amorphous SiO2 with 4.1 OH per nm², H2O adsorbed on a full inhibitor layer of trimethoxy(propyl)silane (bound by Si(nPr)(OMe)3 + H* → SiC5H13O2* + CH4O; 2.8 per nm²), 1.45 nm² cell
functional: transition-state theory on r2SCAN+rVV10
remark: this method missed its lab check on layers' densities and losses; one patch of a glass that a learned potential made; the slab has a lower form
Arrhenius activation energy of molecular desorption (250 °C): 0.34 eV
log10 of the prefactor of molecular desorption in s⁻¹ (250 °C): 15.9
log10 of the rate constant of molecular desorption in s⁻¹ (150 °C): 11.8
log10 of the rate constant of molecular desorption in s⁻¹ (250 °C): 12.6
log10 of the rate constant of molecular desorption in s⁻¹ (350 °C): 13.1